| compound | system | functional | remark | ionization potential (IP) [eV] |
|---|---|---|---|---|
| HfSSe | free-standing 2D crystal, on the lattice of PtSSe | PBEsol | - | 5.60 |
| WMoSe4 | free-standing 2D crystal, -1.2% biaxial strain in its plane | PBEsol | - | 5.21 |
| Ga2SeS | free-standing 2D crystal, +1% uniaxial strain along a shortest lattice vector | PBE | doubtful | 5.89 |
| manganese diiodide | free-standing 2D crystal | PBE+D2 | not the ground state | 5.28 |
| HgZnBr4 | sheet | HSE06@PBE | - | 7.49 |
| SnPtS4 | free-standing 2D crystal, on the lattice of SnPtSe4 | PBEsol | - | 6.32 |
| Hf2TiS3Se3 | free-standing 2D crystal, +1% biaxial strain in its plane | PBE | - | 5.72 |
| gallium(II) telluride | free-standing 2D crystal | PBEsol+D3(BJ) | - | 5.24 |
| tungsten disulphide | free-standing 2D crystal | rev-vdW-DF2 | - | 5.85 |
| Ti2Se3S3 | free-standing 2D crystal | PBE | doubtful | 5.22 |
| VSeTe | free-standing 2D crystal, +0.5% biaxial strain in its plane | PBEsol | - | 5.33 |
| SbGaSe2Te | free-standing 2D crystal | PW91 | doubtful | 4.58 |
| vanadium diselenide | free-standing 2D crystal | PBEsol | - | 5.56 |
| cobalt dibromide | free-standing 2D crystal, +2.4% uniaxial strain along a shortest lattice vector, other dimensions held | revPBE | - | 5.74 |
| Pt2SSe3 | free-standing 2D crystal | PBE+D3(BJ) | - | 4.76 |
| GeSb2STe3 | free-standing 2D crystal | PBEsol | doubtful | 4.44 |
| boron nitride | free-standing 2D crystal | r2SCAN | - | 6.03 |
| SbNbC2 | free-standing 2D crystal, +1.2% uniaxial strain in its plane, at right angles to a shortest lattice vector | PBEsol | doubtful | 5.85 |
| TiSSe | sheet | HSE06 | - | 6.70 |
| CuBr | sheet | HSE06 | - | 6.34 |
| hafnium disulphide | free-standing 2D crystal, on the lattice of PtS2 | PBEsol | - | 6.15 |
| BiGe2SbS5 | free-standing 2D crystal | BLYP | doubtful | 5.41 |
| Sc2Sb2SeS2Te3 | free-standing 2D crystal | HSEsol | - | 5.70 |
| SnSSe | sheet, +2.4% uniaxial strain along a shortest lattice vector, other dimensions held | optB88-vdW | doubtful | 6.96 |